Calculated properties

NbS2Se2W, two-dimensional structure, biaxial strain ε∥ = +0.75% by LDA (remark: doubtful) → work function 5.6 eV
Se4VZr, two-dimensional structure, biaxial strain ε∥ = +2.4% by revPBE → work function 5.6 eV
S2W, two-dimensional structure, biaxial strain ε∥ = +2% by PBEsol → work function 5.7 eV
C2CoN2S2, two-dimensional structure by LDA → work function 4.6 eV
TaWMoS6, sheet by LDA → work function 6.0 eV
Se8Sn3Ta, two-dimensional structure, biaxial strain ε∥ = +1% by PBEsol → work function 5.6 eV
GaNaSSe, two-dimensional structure, keeping the InGaSSe lattice by MS2 (remark: doubtful) → work function 7.6 eV
Ga2Sb2SeS2Te3, sheet by PBEsol → work function 4.9 eV
ReMoO6, sheet, on the lattice of WMoO6 by LDA (remark: doubtful) → work function 6.3 eV
Hf4S5SeTe2, two-dimensional structure by PBE (remark: doubtful) → work function 4.9 eV
C, sheet, -1.5% biaxial strain in its plane by rVV10 (remark: doubtful) → work function 4.2 eV
SeTeZr, two-dimensional structure, uniaxial ΔL/L0 = -0.8% along the in-plane direction orthogonal to a shortest lattice vector by PBE (remark: doubtful) → work function 4.9 eV
Br2CoO2Ti, two-dimensional structure, uniaxial ΔL/L0 = +2% along the in-plane direction orthogonal to a shortest lattice vector by LDA (remark: doubtful) → work function 5.5 eV
PbS3Ti, two-dimensional structure by LDA (remark: doubtful) → work function 6.5 eV
Re2SSe3, two-dimensional structure by PBE (remark: doubtful) → work function 4.1 eV
HfSe4Sn, two-dimensional structure by RPBE → work function 6.0 eV